First-principles data

An H atom (of a hydroxyl; nearest O at 0.966 and 2.48 Å; its O has Ga at 2.05 Å (which has 5 O), Ga at 2.10 Å (5 O), Zn at 2.18 Å (4 O)) at interstitial H (charge -1; as a hydroxyl; nearest metals Ga at 2.5 Å, Ga at 2.6 Å, Zn at 2.6 Å, Ga at 2.8 Å and Zn at 2.9 Å) in a-InGaZnO4 cooled at a rate of 270 × 10¹² K/s was studied in LAK on r2SCAN geometries (remark: such values missed their lab check, which had only other elements; a learned potential made the glass; it may ionize in a larger cell; metals trap two of the electrons, and in HSE06 such forms are almost never as stable as charge +1), where its quadrupole coupling C_Q of ²H equals 0.301 MHz and its field-gradient asymmetry η equals 0.04.